DFT results

r2SCAN run on Mn at the Σ17 (530)/[001] STGB of body-centered cubic Mo, substitutional at the most open Mo site, one solute per 0.87 nm² (remark: this method missed its lab check) finished: E_seg relative to a substitutional site in bulk Mo (negative if bound) = -0.06 eV